Calculated properties

PBEsol predicts that CaIrO3-type magnesium metagermanate (under biaxial strain of +1% in the (001) plane) (remark: doubtful) has an orientationally averaged effective hole mass (harmonic average) of 1.678 mₑ.
PBEsol gives In4Al2P5As in P3m1 (+1.6% biaxial strain in the (0001) plane) an orientationally averaged effective hole mass (harmonic average) of 0.192 mₑ, a strain energy per atom of 5.526 meV atom⁻¹ and an average in-plane stress (σxx + σyy)/2 (tensile > 0) of 2.251 GPa.
r²SCAN+D3(BJ) predicts that urea (CH4N2O) in P-42_1m (under an applied pressure of 4 GPa) has an orientationally averaged effective hole mass (harmonic average) of 4.260 mₑ.
As measured, unstrained ZnS (phase not stated) has a hole mass of 0.58 m_e. r2SCAN predicts that zinc sulfide in P3m1 (under biaxial strain of -1.6% in the (11-20) plane) has an orientationally averaged effective hole mass (harmonic average) of 0.443 mₑ, a strain energy per atom of 4.781 meV atom⁻¹ and an average in-plane stress (σxx + σyy)/2 (tensile > 0) of -2.363 GPa.
SCAN gives MgLaLuO4 in Aem2 (at 2 GPa) (remark: doubtful) an orientationally averaged effective hole mass (harmonic average) of 1.859 mₑ.
TASK gives Sr3Mg2Ag2Bi4 in P-3m1 (remark: doubtful: the gap is so narrow that the bands may be inverted) an orientationally averaged effective hole mass (harmonic average) of 0.035 mₑ.
PBEsol predicts that CsRb2AsO4 in I-42m (remark: doubtful) has an orientationally averaged effective hole mass (harmonic average) of 3.566 mₑ.
PBEsol gives Cs2PbHgCl6 in Fm-3m (-1.2% uniaxial strain along [111]) an orientationally averaged effective hole mass (harmonic average) of 0.447 mₑ, a strain energy per atom of 0.346 meV atom⁻¹ and a longitudinal stress in uniaxial tension (+) or compression (−) of -0.228 GPa.
rVV10 gives C32H22O2 in P2_1/c (remark: doubtful: the cell isn't fully relaxed) an orientationally averaged effective hole mass (harmonic average) of 0.786 mₑ.
HSE06 gives a two-dimensional (2D) nanosheet of WMoS3Se (+2% in-plane uniaxial strain perpendicular to the shortest lattice vector, other dimensions fixed) (remark: doubtful) an orientationally averaged effective hole mass (harmonic average) of 2.220 mₑ.
rVV10 predicts that C8H26Al2N4 in P-1 (at 4.5 GPa) has an orientationally averaged effective hole mass (harmonic average) of 2.819 mₑ.
PBEsol predicts that CdGa4As4Se in Cm (lattice parameters set to CdGa4P4Se values) (remark: doubtful: it relaxed to a cell whose proportions differ from the given one's by over 8%) has an orientationally averaged effective hole mass (harmonic average) of 0.132 mₑ.
PBEsol predicts that SrMg2Sb2O8 in R-3 (+2.25% biaxial strain in the (0001) plane, other dimensions held) has an orientationally averaged effective hole mass (harmonic average) of 2.795 mₑ, a strain energy per atom of 8.082 meV atom⁻¹ and an average in-plane stress (σxx + σyy)/2 (tensile > 0) of 4.493 GPa.
r2SCAN gives KNaCdSnS4 in I-4 an orientationally averaged effective hole mass (harmonic average) of 0.963 mₑ.
PBEsol gives LiHTe in Pmc2_1 (under biaxial strain of +2.25% in the (100) plane) an orientationally averaged effective hole mass (harmonic average) of 0.556 mₑ, a strain energy per atom of 1.462 meV atom⁻¹ and an average in-plane stress (σxx + σyy)/2 (tensile > 0) of 0.511 GPa.
TASK gives Rb2AlGaS4 in C2 (remark: doubtful: the cell may not be fully relaxed) an orientationally averaged effective hole mass (harmonic average) of 2.311 mₑ.
r2SCAN gives LaPtSbO6 in P312 (remark: doubtful) an orientationally averaged effective hole mass (harmonic average) of 2.232 mₑ.
LDA gives SrHfGe2O6 in F-43m (remark: doubtful) an orientationally averaged effective hole mass (harmonic average) of 1.289 mₑ.
optB88-vdW gives Rb2TeCl4Br2 in I4/mmm an orientationally averaged effective hole mass (harmonic average) of 1.337 mₑ.
r2SCAN gives HfWO5 in Pm (under biaxial strain of +2% in the (001) plane) (remark: doubtful) an orientationally averaged effective hole mass (harmonic average) of 2.479 mₑ.
r2SCAN predicts that Y6ScAlN8 in P2/m has an orientationally averaged effective hole mass (harmonic average) of 0.399 mₑ and a median energy of optical transitions of 5.072 eV.
PBEsol predicts that beta′-molybdenum trioxide (remark: doubtful) has an orientationally averaged effective hole mass (harmonic average) of 2.581 mₑ.
rev-vdW-DF2 gives AlB3N4 in Imm2 (remark: doubtful) an orientationally averaged effective hole mass (harmonic average) of 1.123 mₑ.
GLLB-SC gives Li6PO5I in F-43m (under biaxial strain of +2% in the (001) plane) (remark: doubtful) an orientationally averaged effective hole mass (harmonic average) of 3.064 mₑ.